DFT results

Calculations on BiOF (001) [P4/nmm] with a TiSi (001) [Pnma] overlayer with r2SCAN+rVV10 yield a shortest distance across of 1.99 Å and an interface dipole of 0.434 eV.